K2Na(NH2)3 in P4_2/m, tetragonal, (100) face, outermost layer a half-occupied layer of K, subsurface 2 H, from the bulk band edges by DFT-HSE06 => ionization potential (IP) 3.50 eV
HfGe2F8 in C2/m, (100) surface, ending in Ge over 3 F, from the bulk band edges by DFT-HSE06 => ionization potential (IP) 8.12 eV